First-principles data

silicon, As(Si)-Al(Si) pair by HSE06 hybrid DFT (remark: shallow levels aren't counted) → equilibrium charge state over the whole gap 0 e